Calculated properties

* amorphous 1:1:2 indium-gallium-zinc oxide, O atom (bonded to 1 In, 1 Ga and 1 Zn; 2.81 Å from the defect) at interstitial H (charge +1; as a hydroxyl; nearest metals Zn at 2.5 Å, Zn at 2.6 Å, In at 2.8 Å, Zn at 2.8 Å and Zn at 2.9 Å): HSE06 on r2SCAN geometries (remark: such values missed their lab check; a learned potential made the glass) oxygen-17 quadrupolar coupling C_Q 6.38 MHz
* low-density amorphous InGaZnO4 (4.75 g/cm³), O atom (bonded to 2 In and 2 Zn; 3.20 Å from the defect) at interstitial H (charge -1; as a hydroxyl; nearest metals Zn at 2.5 Å, In at 2.6 Å, Zn at 2.6 Å, In at 3.0 Å and Zn at 3.0 Å): LAK on r2SCAN geometries (remark: such values missed their lab check; a learned potential made the glass; it may ionize in a larger cell; metals trap two of the electrons, and in HSE06 such forms are almost never as stable as charge +1) oxygen-17 quadrupolar coupling C_Q 2.76 MHz